Computed values

Zr2N2O (#12), (010) slab, slab thickness = 8.5 Å
functional: LDA
remark: doubtful: it includes the strain energy of another functional's geometry
surface energy: 1.47 J m-2

half-Heusler TiFeTe, substitutional Cl on the Te site (Cl(Te)), 1/16 substitution
functional: GGA-PBEsol
remark: doubtful: the moment doesn't fit the electron count, so bands are partly filled on this k-mesh
total spin magnetic moment of the cell: 0.556 Bohr magnetons
maximum atom-resolved spin moment: 0.050 Bohr magnetons

PtAg3 (#221), (311) slab, slab thickness = 7.3 Å
functional: optB88-vdW
electronic density of states near the Fermi level (within about 0.2 eV): 0.328 states/eV per atom

Ti3CrAl2C2 (#156), substitutional vanadium on the Ti site (site 3 of 3), 1/12 substitution
functional: MACE-MPA-0 (machine-learned potential)
substitution energy: 0.49 eV

BaPt2Ga2 (#139), substitutional Sr on the Ba site (Sr(Ba)), 1/5 substitution
functional: r²SCAN+SOC
electronic density of states near the Fermi level (within about 0.4 eV): 0.494 states/eV per atom

YMnSiN, film with its surfaces parallel to the (100) planes, approximately 7 Å thick, indexed in the ordered unit cell, with Ni on the outermost Mn sites
functional: LDA
total magnetic moment per atom: 0.19 μB per atom

La4Cu4O4SSe3 (#99), neutral vacant Cu site (Va(Cu)), 32-atom cell, chemical potentials of the pure elements
functional: MACE-MPA-0 (machine-learned potential)
formation energy E_f: 0.06 eV

LiLa2FeO6 (#148), substitutional Ta on the La site (Ta(La)), 1/8 substitution
functional: PBEsol+U
remark: not the ground state
total spin magnetic moment of the cell: 14 Bohr magnetons
maximum atom-resolved spin moment: 3.173 Bohr magnetons

La2NBi (#129), (100) slab, slab thickness = 7.2 Å
functional: r²SCAN
surface energy: 0.95 J m-2

α-Ti3C2Si, substitutional Pd on the Si site (Pd(Si)), 1/8 substitution
functional: GGA-PBEsol
electronic density of states near the Fermi level (within about 0.4 eV): 0.344 states/eV per atom

MnFe4 (R-3m), Zn substituting for Mn, 1 in 7
functional: optPBE-vdW
electronic density of states near the Fermi level (within about 0.4 eV): 1.110 states/eV per atom
electron spin polarization in an energy window around EF: 35.65 %
total spin magnetic moment of the cell: 62.8 Bohr magnetons
maximum atom-resolved spin moment: 2.089 Bohr magnetons

Sc6Zn6SnSi2 (#12)
functional: GGA-PBEsol
formation energy per atom: -0.48 eV atom⁻¹

AgZn2GaSe4 (#42)
functional: HSE
average volume per atom: 24.1 Å3/atom

Au8Ag3Al2 (#65)
functional: GGA-PBEsol
formation energy per atom: -0.13 eV atom⁻¹

Mg2Si3O8 (C2/m)
functional: GGA-PBEsol
softest optical mode frequency at q = 0 (negative if unstable): 260.2 1/cm

manganese(II) fluorosulfate (#147), two-dimensional crystal, thickness 1 layer
functional: r²SCAN+D3(BJ)
energy of cleavage: 0.17 J m-2

Zr4PtSi (#124), (101) slab, slab thickness = 4.2 Å
functional: HSE
electron work function: 3.69 eV

Sr4Mg3 (#139)
functional: r²SCAN
formation energy per atom: -0.01 eV atom⁻¹

Zr2In9 (#147)
functional: r²SCAN
lattice parameter along the a axis: 6.221 Å
c: 7.933 Å

YAsO (#44)
functional: GGA-PBEsol
formation energy per atom: -2.39 eV atom⁻¹

RbKAgP (P21/m), neutral Li interstitial, 32-atom cell
functional: HSE
computed largest energy gap near the Fermi level: 1.706 eV
computed ε(lowest unoccupied) − ε(highest occupied): 0.000 eV

GdCu2Ge2 (#139), (100) slab, slab thickness = 8.1 Å
functional: HSE
electron work function: 4.20 eV

Ni4ZnAl3 (P4/mmm), (110) surface, 4.0 Å film
functional: AM05
remark: doubtful
electronic density of states near the Fermi level (within about 0.2 eV): 0.667 states/eV per atom

YRhPdZn (#216), (110) slab, slab thickness = 11.4 Å
functional: r²SCAN
electronic density of states near the Fermi level (within about 0.2 eV): 0.411 states/eV per atom

SnO2 (P63/mmc)
functional: GGA-PBEsol
conduction-band effective mass: 0.25 mₑ
measured: SnO2 (P42/mnm): electron mass 0.3 m_e (density-of-states)

Ag2ClBr (Fmm2), (010) surface, 11.8 Å film
functional: GGA-PBEsol
E_vac − E_VBM: 6.03 eV

zirconium ditelluride (#12), (100) slab, slab thickness = 9.5 Å
functional: GGA-PBEsol
electronic density of states near the Fermi level (within about 0.2 eV): 0.431 states/eV per atom

CsIF (#139)
functional: mBEEF
hole effective mass (harmonic mean over directions): 1.835 mₑ

Fe4Co5Ni7 (#10), neutral vacant Fe site (Va(Fe)) (site 4 of 4), 32-atom simulation cell
functional: r²SCAN
electronic density of states near the Fermi level (within about 0.4 eV): 0.712 states/eV per atom
electron spin polarization in an energy window around EF: -62.72 %
total spin magnetic moment of the cell: 48.2 Bohr magnetons
maximum atom-resolved spin moment: 3.099 Bohr magnetons

NbMo2C3 (#190)
functional: RPA@r²SCAN
formation energy per atom: -0.18 eV atom⁻¹

cadmium sulphide (#136), (001) slab, slab thickness = 10.4 Å
functional: HSE
surface energy: 0.45 J m-2

NiAgIn2 (Imm2), (100) surface, 8.8 Å film
functional: r²SCAN
surface energy: 0.91 J m-2